Calculated properties

GGA-PBEsol gives Sc2NO in #166 a mean density of states in a window of roughly ±0.4 eV centred on EF of 0.251 states/eV per atom.